Calculated properties

crystal & case & theory & remark & conduction band minimum below the vacuum level [eV] \\
\hline
Sb2 Sn1 Te4 & freestanding sheet, 2L, parallel orientation, Te eclipsing Te & rVV10 & - & 4.49 \\
S1 Se1 W1 & freestanding sheet, bilayer, parallel stacking, S above a hollow site & rSCAN & doubtful & 3.38 \\
Ga1 In1 S1 Se1 & freestanding sheet & r²SCAN+D3(BJ) & doubtful & 4.37 \\
Bi1 Sb1 Sn1 Te4 & freestanding sheet & r²SCAN & doubtful & 4.24 \\
gallium(II) selenide & freestanding sheet & PBE+D3(BJ) & - & 3.80 \\
hafnium diselenide & freestanding sheet, 2L, θ = 0°, Se aligned over a deeper Se atom & r²SCAN & - & 5.03 \\
thallous oxide & freestanding sheet, double layer, interlayer rotation 180°, Tl–Tl eclipsed across the interface & r²SCAN & - & 3.91 \\
gallium(II) telluride & freestanding sheet, 2L, parallel orientation, Te eclipsing Te & r²SCAN & - & 3.89 \\
indium monosulfide & freestanding sheet, 2L, parallel orientation, S eclipsing S & LDA & - & 5.01 \\
molybdenum ditelluride & freestanding sheet, bilayer, parallel stacking, Te above a hollow site & vdW-DF-cx & doubtful & 3.90 \\
Se1 Te1 W1 & freestanding sheet, bilayer, parallel stacking, Te over Se & SCAN & doubtful & 4.64 \\
SnSe2 & sheet, two layers, parallel, Se over Se & PBE+D3(BJ) & - & 5.23 \\
molybdenum disulphide & freestanding sheet & WC & - & 4.18 \\
Bi1 Ge2 Sb1 Se5 & freestanding sheet, bilayer, parallel stacking, Se over Sb & rev-vdW-DF2 & doubtful & 4.90 \\
S1 Se1 Zr1 & freestanding sheet, 2L, θ = 180°, S atop Zr & LDA & doubtful & 5.57 \\
Bi2 Mn1 Te4 & freestanding sheet, double layer, interlayer rotation 180°, Te–Te eclipsed across the interface & vdW-DF-cx & - & 3.89 \\